{"compound": "tetragonal Pb2BaS3", "space_group": "I4/mmm, No. 139", "method": "r2SCAN+rVV10", "theoretical density [g/cm^3]": 6.31, "atomisation energy per atom [eV/atom]": 4.19}
{"compound": "hexagonal GaMg3", "space_group": "P6_3/mmc, No. 194", "method": "DFT (r2SCAN)", "theoretical density [g/cm^3]": 2.96, "E_compound − E_competing phases [meV atom⁻¹]": 37, "atomisation energy per atom [eV/atom]": 2.08, "electronic density of states at the Fermi level N(E_F) [per eV per atom]": 0.42}
{"compound": "hexagonal Sn2CoZr6", "space_group": "P-62m, No. 189", "method": "DFT (r2SCAN)", "formation energy [eV/atom]": -0.4}
{"compound": "AcCuPb", "space_group": "P63/mmc", "method": "DFT (r2SCAN)", "formation energy [eV/atom]": -0.5}
{"compound": "KIrS2", "space_group": "R-3m", "method": "DFT (r2SCAN)", "average volume per atom [A^3/atom]": 20}
{"compound": "orthorhombic Zn2TeO3Cl2", "space_group": "Pccn, No. 56", "method": "r2SCAN+D4", "net magnetization [μB/atom]": 0.0}
{"compound": "Ga2AlP3", "space_group": "Cmc21", "method": "DFT (r2SCAN)", "average volume per atom [A^3/atom]": 20}
{"compound": "tetragonal Ga2GeS", "space_group": "I-42d, No. 122", "method": "DFT (r2SCAN)", "theoretical density [g/cm^3]": 4.59, "E_compound − E_competing phases [meV atom⁻¹]": 11, "atomisation energy per atom [eV/atom]": 3.51}
{"compound": "Cs2ZrAsF3", "space_group": "P3m1", "method": "DFT (r2SCAN)", "theoretical density [g/cm^3]": 4.16, "E_compound − E_competing phases [meV atom⁻¹]": 188, "atomisation energy per atom [eV/atom]": 4.32}
{"compound": "tetragonal potassium azide", "method": "r2SCAN+rVV10", "calculated minimum direct band gap [eV]": 4.67}
{"compound": "monoclinic CaBeC2O6", "space_group": "C2, No. 5", "method": "r2SCAN+rVV10", "average volume per atom [A^3/atom]": 10}
{"compound": "trigonal Hg3SiS2F6", "space_group": "P-3m1, No. 164", "method": "r2SCAN+rVV10 with independent particles and HSE06's gap, where absorption reaches 1 per μm", "remark": "by direct transitions alone, 0.42 eV above the indirect gap", "E(α = 1 μm⁻¹) [eV]": 4.89}
{"compound": "orthorhombic RhBaSi", "space_group": "Pnma, No. 62", "method": "DFT (r2SCAN)", "theoretical density [g/cm^3]": 5.50, "E_compound − E_competing phases [meV atom⁻¹]": 121, "atomisation energy per atom [eV/atom]": 4.78, "electronic density of states at the Fermi level N(E_F) [per eV per atom]": 0.25}
{"compound": "hexagonal AlSrSi", "space_group": "P-6m2, No. 187", "method": "PBEsol, Reuss's bound at 300 K", "bulk modulus in the Reuss approximation at room temperature calculated with the PBEsol functional [GPa]": 49}
{"compound": "RbIO3", "space_group": "R3m", "method": "DFT (r2SCAN)", "theoretical density [g/cm^3]": 4.62, "E_compound − E_competing phases [meV atom⁻¹]": -114, "atomisation energy per atom [eV/atom]": 3.12, "expt.": "density 4.56 g/cm³"}
{"compound": "wurtzstannite copper zinc tin sulphide", "method": "DFT (r2SCAN)", "net magnetization [μB/atom]": 0.0}
{"compound": "Cs2TeSe2", "space_group": "Imm2", "method": "r2SCAN+rVV10", "remark": "without LO-TO splitting", "highest optical phonon frequency at Γ [1/cm]": 181}
{"compound": "orthorhombic GaNH2F2", "space_group": "Cmc2_1, No. 36", "method": "r2SCAN+rVV10", "formation energy [eV/atom]": -1.6}
{"compound": "rhombohedral Bi2BaK4", "space_group": "R-3m, No. 166", "method": "DFT (r2SCAN)", "theoretical density [g/cm^3]": 3.92, "E_compound − E_competing phases [meV atom⁻¹]": 57, "atomisation energy per atom [eV/atom]": 2.07}
{"compound": "hexagonal ZnTi2C", "space_group": "P6_3/mmc, No. 194", "method": "DFT (PBEsol)", "thermal pressure coefficient at room temperature (PBEsol) [MPa/K]": 3.66}
{"compound": "tetragonal V2RaN4", "space_group": "I4/mmm, No. 139", "system": "temperature: 300", "method": "DFT (r2SCAN)", "Γ_4ph/Γ_total of heat-carrying phonons at room temperature (r2SCAN, BTE) [%]": 12, "thermal-conductivity-weighted median phonon mean free path at room temperature from r2SCAN BTE calculations [nm]": 5.0}
{"compound": "Pb2SnF6", "space_group": "Cmcm", "method": "r2SCAN+rVV10", "average volume per atom [A^3/atom]": 18}
{"compound": "trigonal HgBiAgI6", "space_group": "P312, No. 149", "method": "hybrid DFT (HSE06)", "calculated electronic band gap [eV]": 1.9}
{"compound": "trigonal Zr2CaCF4", "space_group": "P-3m1, No. 164", "method": "r2SCAN+rVV10", "theoretical density [g/cm^3]": 4.80, "E_compound − E_competing phases [meV atom⁻¹]": 125, "atomisation energy per atom [eV/atom]": 6.25, "electronic density of states at the Fermi level N(E_F) [per eV per atom]": 0.17}